ZnCa₂O₃ (space group Cmc2₁)
functional: HSE06 hybrid DFT
computed minimum vertical gap between the valence and conduction bands: 4.20 eV